Li2CaPbCl6 (R3), -1.5% uniaxial strain along [0001]; r²SCAN; mean electron mass 1.07 electron masses
Sb4S3Se3, sheet, +1% biaxial strain in its plane; GGA-PBEsol; mean electron mass 0.15 electron masses